Within SevenNet-0 (machine-learned potential), Ba$_2$Cu$_2$PBiO (Cm, #8) is found to have a compression modulus of 31 GPa.
Co$_4$MgIn$_3$ (P4/mmm, #123) was studied in DFT-PBEsol, where its compression modulus equals 139 GPa.
Within optB88-vdW, RbKZnTe (F-43m, #216) is found to have a compression modulus of 15 GPa.
NbIrCoCu (F-43m, #216) was studied in DFT-r2SCAN, where its compression modulus equals 247 GPa.